Within PBEsol, Ru2IrCo3Ni2 in Pmmm (+1.5% biaxial strain in the (001) plane) is found to have an a-axis lattice constant of 3.629 Å, a unit-cell edge length b of 3.658 Å, a c of 7.104 Å, a D_calc of 12.12 g/cm^3, a ⟨d_NN⟩ of 2.519 Å and a min. Ni–1NN distance of 2.495 Å. Within r²SCAN+rVV10, Ge₄SeF₆ in R3 is found to have an average volume per atom of 17.4 A^3/atom. Within r2SCAN, NbPd2 in Immm (+3% uniaxial strain along [100]) is found to have an a-axis lattice constant of 2.916 Å, a unit-cell edge length b of 3.839 Å, a c of 8.425 Å, a D_calc of 10.76 g/cm^3, a ⟨d_NN⟩ of 2.786 Å and a min. Pd–1NN distance of 2.786 Å. Within rVV10, carbon diselenide in P4₂/mnm (P = 1 GPa) is found to have an average volume per atom of 26.8 A^3/atom.